DFT results

r2SCAN+U predicts that La4NiO8 in Cmmm has a ΔE_hull of 81 meV per atom and a volumetric mass density of 6.87 g/cm3.
PBEsol+U gives 9R-barium ruthenium trioxide a highest infrared-active longitudinal optical mode frequency of 726 cm⁻¹.
r2SCAN + spin-orbit coupling gives hole carriers in chalcopyrite CuBSe2 a Seebeck coefficient at 900 K and a carrier concentration of 1e+18 cm⁻³ of 689 μV/K, a Seebeck coefficient at 900 K and a carrier concentration of 1e+19 cm⁻³ of 492 μV/K, a Seebeck coefficient at 900 K and a carrier concentration of 1e+20 cm⁻³ of 306 μV/K and a Seebeck coefficient at 900 K and a carrier concentration of 1e+21 cm⁻³ of 158 μV/K.
r2SCAN+rVV10 and r2SCAN predicts that MgHg3Te4 in P-43m has an elastic modulus c11 of 51.9 GPa, an elastic modulus c12 of 37.0 GPa and an elastic modulus c44 of 19.0 GPa.
r2SCAN+U gives nickel(III) phosphate (NiPO4) in Pnma (remark: may be too low, without LO-TO splitting) a largest phonon frequency in the Brillouin zone of 1041 cm⁻¹.
r2SCAN+rVV10 predicts that ordered CaTe0.5Se0.5 in R-3m has a √⟨u_c²⟩ of Ca at 298 K of 0.101 Å, a root-mean-square displacement of calcium perpendicular to the c axis at 298 K of 0.102 Å, a √⟨u_c²⟩ of Te at 298 K of 0.093 Å, a root-mean-square displacement of tellurium perpendicular to the c axis at 298 K of 0.095 Å, a √⟨u_c²⟩ of Se at 298 K of 0.095 Å and a root-mean-square displacement of selenium perpendicular to the c axis at 298 K of 0.094 Å.
DFT (r2SCAN) predicts that scandium zirconate (Sc4Zr3O12) in P1 has an atomic volume of 12 Å^3/atom.
DFT (r2SCAN) predicts that Ruddlesden–Popper La2Ag2Ti3O10 has a dω/dP of the highest-frequency phonon of 6.2 cm-1/GPa, a mode Grüneisen parameter of the highest-frequency phonon of 0.97, a lowest mode Grüneisen parameter γ_i, excluding modes below 50 cm-1 of 0.34 and a bulk modulus of 135 GPa.
PBEsol + spin-orbit coupling gives Ca2Pt2Cd in Immm a free-carrier plasma frequency of 4.6 eV, an rms electron speed at E_F of 0.65 ×10⁶ m/s, a N_↑(E_F) + N_↓(E_F) of 0.42 per eV per atom, an electron–phonon coupling constant λ of 0.23, a transport e-ph coupling strength (λ_tr) of 0.22 and a phonon energy ħω where cumulative λ_tr(ω) reaches λ_tr/2 of 10 meV.
r2SCAN + spin-orbit coupling gives hole carriers in Na2Ti3O7-type lithium trititanate (remark: The holes are so heavy that they may hop rather than move in bands, which the calculation assumes) a Seebeck coefficient at 900 K and a carrier concentration of 1e+18 cm⁻³ of 868 μV/K, a Seebeck coefficient at 900 K and a carrier concentration of 1e+19 cm⁻³ of 670 μV/K, a Seebeck coefficient at 900 K and a carrier concentration of 1e+20 cm⁻³ of 472 μV/K and a Seebeck coefficient at 900 K and a carrier concentration of 1e+21 cm⁻³ of 274 μV/K.
HSE06 + spin-orbit coupling gives electrons in SrAl2(PO4)2F2 in P212121 a Seebeck coefficient at 600 K and a carrier concentration of 1e+18 cm⁻³ of -528 μV/K, a Seebeck coefficient at 600 K and a carrier concentration of 1e+19 cm⁻³ of -332 μV/K, a Seebeck coefficient at 600 K and a carrier concentration of 1e+20 cm⁻³ of -150 μV/K and a Seebeck coefficient at 600 K and a carrier concentration of 1e+21 cm⁻³ of -37 μV/K.
DFT (r2SCAN) gives CdV2O6 in C2/m a highest infrared-active longitudinal optical mode frequency of 1038 cm⁻¹.
r2SCAN + spin-orbit coupling gives electrons in AuAsSe in Pca21 (remark: The undoped crystal's own electrons and holes change the coefficient by 10 μV/K or more up to 10¹⁸ per cm³ at 600 K and up to 10¹⁹ at 900 K, and the second set's often at heavier doping and lower temperature too. Those values hang on the gap, and on giving electrons and holes the same relaxation time. r2SCAN usually makes a gap too narrow. HSE06 gives these bands a gap of 0.71 eV) a Seebeck coefficient at 600 K and a carrier concentration of 1e+18 cm⁻³ of -257 μV/K, a Seebeck coefficient at 600 K and a carrier concentration of 1e+19 cm⁻³ of -313 μV/K, a Seebeck coefficient at 600 K and a carrier concentration of 1e+20 cm⁻³ of -144 μV/K and a Seebeck coefficient at 600 K and a carrier concentration of 1e+21 cm⁻³ of -61 μV/K.
r2SCAN+U and HSE06 predicts that CrSnO4 in C2/m has an optical dielectric constant of 5.86, an ionic contribution to the dielectric constant of 18.0, an index of refraction (n) of 2.42, an optical birefringence of 0.599, a below-bandgap Fresnel reflectance of 0.172 and an electronic part of the polarisability (α_el) of 9.61 Å³ per formula unit.
DFT (r2SCAN) predicts that MgNiSi2 in P21/m has a free-carrier plasma frequency of 5.4 eV, an rms electron speed at E_F of 0.77 ×10⁶ m/s, a N_↑(E_F) + N_↓(E_F) of 0.28 per eV per atom, an electron–phonon coupling constant λ of 0.34, a transport e-ph coupling strength (λ_tr) of 0.36 and a phonon energy ħω where cumulative λ_tr(ω) reaches λ_tr/2 of 21 meV.
DFT (r2SCAN) predicts that MgZn2F6 in P-31m (300 K) has a cubic force at classical thermal amplitudes (% of harmonic) of 20, a four-phonon scattering as a percentage of all scattering of heat-carrying phonons of 7 and a percentage of lattice thermal conductivity from wave-like tunnelling of 8.